Computed values

crystal & space group & case & method & remark & energy of formation [eV] \\
\hline
monoclinic CsPd$_{2}$F$_{5}$ & C2/m, no. 12 & He$_{i}^{0}$ center, 32-atom cell, from the pure elements & r²SCAN & doubtful: a reported test of magnetic order or of stability may not show what is said of it & -0.35 \\
triclinic CsLi$_{2}$YBr$_{6}$ & P1, no. 1 & V$_{Br}^{0}$ center (site 4 of 6), 30-atom cell, from the pure elements & r²SCAN & - & 4.33 \\
Fr2PoCl4Br2 & I4/mmm & neutral Br vacancy, 36-atom cell, from the pure elements & GGA-PBEsol & - & 1.95 \\
ordered Zr$_{0.25}$Ti$_{0.75}$Se$_{2}$ & - & V$_{Ti}^{0}$ center in a sheet, 36-atom cell, from the pure elements & DFT-LDA & doubtful: it includes the strain energy of another functional's geometry & 6.14 \\
cubic TiRhCuSn & F$\bar{4}$3m, no. 216 & V$_{Cu}^{0}$ center, 32-atom cell, from the pure elements & rev-vdW-DF2 & doubtful: it includes the strain energy of another functional's geometry & -0.22 \\
hexagonal K$_{2}$Mo$_{3}$As$_{3}$ & P$\bar{6}$m2, no. 187 & As$_{Mo}^{0}$ center (site 1 of 2), 32-atom cell, from the pure elements & MACE-MPA-0 (machine-learned potential) & - & 0.77 \\
rhombohedral Nb$_{3}$MoS$_{7}$Se & R3m, no. 160 & Se$_{i}^{0}$ center, 36-atom cell, from the pure elements & r2SCAN+rVV10 & doubtful: the cells may differ in a second way, such as a distortion that only some of them made, so their differences needn't come from the stated change & 2.03 \\
trigonal YbCd$_{2}$Sb$_{2}$ & P$\bar{3}$m1, no. 164 & He$_{i}^{0}$ center, 30-atom cell, from the pure elements & PET-OMat-S (machine-learned potential) & doubtful: it relaxed to a cell whose proportions differ from the given one's by over 8% & 0.14 \\
hexagonal Zr$_{10}$Ga$_{3}$Bi$_{3}$ & P$\bar{6}$2m, no. 189 & Bi$_{Zr}^{0}$ center (next to 3 Bi, 2 Ga and 10 Zr), 32-atom cell, from the pure elements & HSE & doubtful: it includes the strain energy of another functional's geometry & 2.20 \\
trigonal PdNi$_{2}$Ag$_{3}$In$_{9}$ & P3m1, no. 156 & V$_{In}^{0}$ center (next to 3 Ag, 6 In, 1 Ni and 1 Pd), 45-atom cell, from the pure elements & r²SCAN & - & 1.02 \\
Nb3Mo3SnGe & R3 & neutral N interstitial, 32-atom cell, from the pure elements & SG4 & doubtful: it includes the strain energy of another functional's geometry & 0.34 \\
tetragonal PdAuIn$_{4}$ & P4/mmm, no. 123 & Pd$_{Au}^{0}$ center, 24-atom cell, from the pure elements & GGA-PBEsol & - & -0.51 \\
monoclinic In$_{6}$P$_{3}$AsSb$_{2}$ & Pm, no. 6 & V$_{In}^{0}$ center (site 4 of 6), 24-atom cell, from the pure elements & r²SCAN & - & 3.34 \\
rhombohedral B$_{5}$N$_{3}$P$_{2}$ & R3m, no. 160 & P$_{B}^{0}$ center (site 3 of 5), 40-atom cell, from the pure elements & PET-OMAD-S (machine-learned potential) & - & 4.59 \\
triclinic Zr$_{2}$TiPd$_{2}$Ni$_{2}$As$_{4}$ & P1, no. 1 & Ni$_{Zr}^{0}$ center (11-fold site), 33-atom cell, from the pure elements & r²SCAN & - & 3.49 \\
tetragonal Y$_{2}$CoZn & P4/mmm, no. 123 & Y$_{Zn}^{0}$ center, 32-atom cell, from the pure elements & SOGGA & doubtful: it includes the strain energy of another functional's geometry & 1.33 \\
trigonal RuCu$_{8}$Al$_{3}$ & P3m1, no. 156 & Ru$_{Cu}^{0}$ center (site 1 of 8), 36-atom cell, from the pure elements & r²SCAN & doubtful & 0.24 \\
rhombohedral Y$_{3}$Ag$_{3}$SnSe$_{8}$ & R$\bar{3}$m, no. 166 & V$_{Y}^{0}$ center, 30-atom cell, from the pure elements & PET-OMat-S+D3(BJ) (machine-learned potential) & - & 6.22 \\
trigonal LiSr$_{3}$Ru$_{2}$O$_{9}$ & P$\bar{3}$, no. 147 & V$_{Sr}^{0}$ center (site 1 of 2), 45-atom cell, from the pure elements & MACE-MPA-0 (machine-learned potential) & - & 6.88 \\
orthorhombic CoNi$_{3}$Cu$_{4}$ & Cmm2, no. 35 & Ni$_{Cu}^{0}$ center (site 3 of 3), 32-atom cell, from the pure elements & optPBE-vdW & doubtful: it includes the strain energy of another functional's geometry & -0.14 \\
orthorhombic Sr$_{2}$LaNbN$_{4}$ & Pmn2$_{1}$, no. 31 & V$_{Nb}^{0}$ center, 32-atom cell, from the pure elements & GGA-PBEsol & - & 12.89 \\
triclinic K$_{2}$SnSeTe & P$\bar{1}$, no. 2 & Sn$_{Se}^{0}$ center, 30-atom cell, from the pure elements & HSE & doubtful: it includes the strain energy of another functional's geometry & 3.55 \\
PtNi5Al6 & Pmmm & neutral Pt-on-Al antisite (next to 6 Al and 8 Ni), 24-atom cell, from the pure elements & SevenNet-l3i5 (machine-learned potential) & - & -0.02 \\
tetragonal Rb$_{2}$MoBr$_{5}$I & I4mm, no. 107 & I$_{Br}^{0}$ center (5-fold site), 36-atom cell, from the pure elements & r2SCAN+rVV10 & - & 0.49 \\
tetragonal Au$_{5}$InGe & P4/mmm, no. 123 & B$_{i}^{0}$ center, 28-atom cell, from the pure elements & GAM & doubtful: it includes the strain energy of another functional's geometry & 4.21 \\
trigonal Ba$_{6}$Pt$_{2}$Au & P$\bar{3}$1m, no. 162 & V$_{Ba}^{0}$ center, 27-atom cell, from the pure elements & HSE & doubtful: it includes the strain energy of another functional's geometry & 1.97 \\
MgIn2Ga9 & P4/mmm & neutral Ga vacancy (site 1 of 4), 24-atom cell, from the pure elements & HSE & doubtful: it includes the strain energy of another functional's geometry & 0.14 \\
tetragonal MgB$_{2}$S$_{4}$ & I4/m, no. 87 & V$_{Mg}^{0}$ center, 56-atom cell, from the pure elements & r²SCAN & - & 4.73 \\
tetragonal K$_{2}$GeCl$_{6}$ & I4/m, no. 87 & H$_{i}^{0}$ center, 36-atom cell, from the pure elements & optPBE-vdW & doubtful: it includes the strain energy of another functional's geometry & 0.72 \\
monoclinic Hg$_{3}$Zn$_{3}$Se$_{2}$Te$_{4}$ & Cm, no. 8 & V$_{Se}^{0}$ center (site 1 of 2), 36-atom cell, from the pure elements & GGA-PBEsol & - & 1.78 \\
rhombohedral ordered Zr$_{0.4}$Ti$_{0.6}$C & R$\bar{3}$m, no. 166 & V$_{C}^{0}$ center (site 2 of 3), 40-atom cell, from the pure elements & GGA-PBEsol & - & 1.00 \\
cubic Ca$_{2}$PtAu & Fm$\bar{3}$m, no. 225 & V$_{Pt}^{0}$ center, 32-atom cell, from the pure elements & PET-OMat-S (machine-learned potential) & - & 1.47 \\